Compound & Case & Theory & Remark & Result \\
\hline
clean amorphous InGaZnO$_{4}$ with adsorbed WCl$_{5}$ & coverage 0.86 per nm², intact & ωB97M-V//r2SCAN+rVV10 & not checked against measurements; partly dissociated, with a bond stretched by over 18%; one small patch, and a learned potential made the glass; a bond of the surface opens & adsorption energy, negative when adsorption is favourable -4.09 eV \\
gaseous ZnEt(OEt)⁺ & doublet, cation of: ethoxo(ethyl)zinc & ωB97X-D3(BJ) & - & distance between the central Zn atom and a coordinating C atom 1.932 angstrom; distance between Zn and O 1.960 angstrom; C–Zn–O angle 179 deg \\
amorphous In-Ga-Zn-O (In:Ga:Zn = 3:1:2) & O atom (bonded to 1 In, 1 Ga and 2 Zn; 3.74 Å from the defect) at interstitial H (charge +1; as a hydroxyl; nearest metals Ga at 2.7 Å, In at 2.8 Å, In at 2.8 Å, In at 2.8 Å and Zn at 2.9 Å) & r2SCAN meta-GGA & not checked against measurements; a learned potential made the glass; includes a lasting rearrangement of the glass; without the cell's charged background, about 0.2 eV higher per unit of positive charge; with the core hole its sign may differ & initial-state O 1s core-level binding energy shift relative to the O average in the defect-free film -0.27 eV; initial-state contribution to the O 1s binding energy shift, referenced to the same atom with no defect present -0.11 eV \\
F2 adsorbed on bare anatase TiO2(101) & coverage 0.86 per nm², reacted: split into 2 × F (on Ti), 1 F-F bond opened & RPBE-D3//r2SCAN+rVV10 & not checked against measurements; other products may be lower & E$_{ads}$ for reactive adsorption from the gas phase (negative if exothermic) -2.77 eV \\
Ruddlesden-Popper Sr5Ti4O13 & (001) film at -1% biaxial strain, space group Ccce, the ideal Ruddlesden-Popper cell's axes a ≤ b, single domain at 0 K and fixed strain & DFT-LDA & the same calculation in r2SCAN+rVV10 missed its lab check & large-signal out-of-plane permittivity over ±1 MV/cm 51.5; out-of-plane ΔP at 1 MV/cm 4.47 μC/cm2; electrostatic energy density stored at 1 MV/cm along the film normal 2.23 J/cm³ \\
reaction Ir(CH3C(O)CHC(CH2)O)(acac)* → Ir(acac)* + CH3C(O)CHC(CH2)O* on Al/Ir-terminated IrAl(110) & acac: acetylacetonate & r2SCAN+rVV10//rev-vdW-DF2 & the same calculation in rev-vdW-DF2 missed its lab check; the barrier may be far too high, as the path may not begin at the reactant's lowest pose; DFT didn't follow the whole path & activation barrier relative to the adsorbed reactant 1.70 eV \\
(111)-oriented polar orthorhombic Hf$_{0.5}$Zr$_{0.5}$O$_{2}$ (space group Pca2_1) between short-circuited (0001)-oriented ruthenium electrodes & 6 cation planes thick, ordered alloy, hcp Ru strained to fit the film, abrupt single-domain model, polarization counted from cubic fluorite, with Nb in place of all the outermost cations and 1/2 O added for each outermost cation at its top interface, polarized away from the top interface, at the interface that the polarization points away from & r2SCAN+rVV10 & not checked against measurements; the film reconstructed here & d(outermost film cations–first electrode plane) 3.56 angstrom; out-of-plane buckling of the electrode's atomic layer adjacent to the film 0.09 angstrom; Bader charge per unit area of the electrode half nearer the interface 2.39 e/nm²; avg. Bader charge, outermost film O -1.10 e; largest outward offset of the film's O from its terminal cation layer 1.85 angstrom \\
polar o-ZrO$_{2}$ with 6.25% of the cations replaced by Sc and 1.56% of the O sites left vacant as compensation & (001) film at -3% biaxial strain, one quasi-random Zr30Sc2O63 cell, uniform polarization reversal through the tetragonal structure & r2SCAN meta-GGA & not checked against measurements & polarization switching barrier 32.7 meV per formula unit; E$_{reversed}$ − E$_{initial}$ (dopants fixed in place) 5.4 meV per formula unit; half the switched polarization along c 57.8 μC/cm2 \\